formula; case; method; remark; In Bader charge [e]; total ligand charge by Bader partitioning [e]; outward displacement of the In atom [angstrom]; minimum In-surface bond length [angstrom]; number of remaining In–surface bonds
bare bixbyite In2O3(111); top In atom (originally bonded to 5 O) carrying 1 CH3COO (the surface has 1 H on its O atoms), 1.78 nm² cell; r²SCAN+rVV10; a state may be metastable; 1.99; -0.74; 0.12; 2.10; 5